| Formula | Space group | Method | Shear modulus [GPa] | Young's modulus [GPa] |
|---|---|---|---|---|
| Ba8AlRh7F40 | P-1, no. 2 | r2SCAN | 29 | 74 |
| PtGeS | Pca21, no. 29 | r2SCAN | 86 | 217 |
| krautite (MnHAsO4·H2O) | - | r²SCAN+U+rVV10 | 21 | 54 |
| Ag24RhP7Te32 | P1, no. 1 | r²SCAN+rVV10 | 12 | 31 |
| HfZr4N5 | R-3m | PBEsol | 167 | 416 |
| Sr3CaRu2O9 | P21/c | r2SCAN | 67 | 173 |
| Ga7Te10 | R32 | r2SCAN | 16 | 37 |
| La3BiO6 | Ibca, no. 73 | r2SCAN | 34 | 94 |